DFT results

Compound  Space group  Theory  N(E) within ~0.2 eV of EF [states/eV per atom]
NiBa4  Fdd2  GAM  0.943